With r2SCAN, we obtain for a Ga atom (bonded to 5 O; 3.19 Å from the defect) at interstitial H (charge -1; as a hydroxyl; nearest metals In at 2.4 Å, In at 2.5 Å, In at 2.5 Å, In at 2.9 Å and Ga at 3.2 Å) in amorphous In-Ga oxide (In:Ga = 2:1) (remark: not checked against measurements; a learned potential made the glass; it may ionize in a larger cell; metals trap two of the electrons, and in HSE06 such forms are almost never as stable as charge +1; includes a lasting rearrangement of the glass; without the cell's charged background, about 0.2 eV higher per unit of positive charge; with the core hole its sign may differ) an initial-state Ga 1s binding energy relative to the average for gallium in the defect-free film of -0.15 eV and a change in the atom's initial-state Ga 1s binding energy on introducing the defect of 0.00 eV.
Calculations on a free-standing (101) film of 6 cation layers cut from tetragonal (P42/nmc) Hf0.5Zr0.5O2 (indexed on a 3.6 × 3.6 × 5.2 Å cell, Hf and Zr in alternate planes, with 2 H2O taken up on each face, doped with 1 Ge for Hf per 45 Å² cell, dopants in the second cation layer at the face with the higher vacuum level before doping) with r²SCAN+rVV10 (remark: not checked against measurements; sensitive to the arrangement of H; the k-mesh can miss a band edge) yield an ionization potential, face with the higher vacuum level before doping of 7.08 eV, an IE on the side of the slab with the lower vacuum level before doping of 6.83 eV, a χ, face with the higher vacuum level pre-doping of 2.43 eV, an electron affinity at the face with the lower vacuum level before doping of 2.18 eV and a theoretical energy gap (counting any surface states) of 4.65 eV.
With PBE0-D3(BJ) on r²SCAN+rVV10 geometries, we obtain for the reaction Si-Si + NH3 → Si-NH2 + H-Si of one molecule with one Si-Si bond in silicon-rich amorphous SiN:H containing 13 at.% hydrogen (modeled as Si52N56H16) (averaged over 3 representative bonds) (remark: the same calculation in r2SCAN+rVV10 missed its lab check on reaction energies; the glass is a bond-switching model; many such bonds gave no path) an energy of the product minus that of the free molecule plus the empty glass of 0.56 eV.
Calculations on Pt(C2H4)F5(ads) → PtF5(ads) + C2H4(ads) on Pt(111) with harmonic transition-state theory on r²SCAN+rVV10//rev-vdW-DF2 (remark: the same calculation in rev-vdW-DF2 missed its lab check on barriers; may include the slab's own magnetism) yield a lg(k_fwd/s⁻¹) at 200 °C of 1.9, a lg(k_fwd/s⁻¹) at 300 °C of 4.3, a lg(k_fwd/s⁻¹) at 400 °C of 5.9 and a common logarithm of the rate constant of the back reaction in s⁻¹ per site, at 300 °C and unit coverages of -1.3.